Task: estimate the rev-vdW-DF2 result for RuO2 on Al-terminated RuAl(100) with 20.5 O atoms per nm² preadsorbed (1.07 nm² cell) (remark: the surface itself rearranges; the layer rearranges into a higher form than its reference, and a lower one may exist; an adsorbed state may be short-lived; the layer has a lower arrangement that the search missed; may include a further rebuilding of the surface).
Answer: smallest bond length between Ru of the adsorbate and Al of the surface 2.50 Å, smallest bond length between O of the adsorbate and Al of the surface 1.86 Å and longest Ru-O bond length in the adsorbate 1.94 Å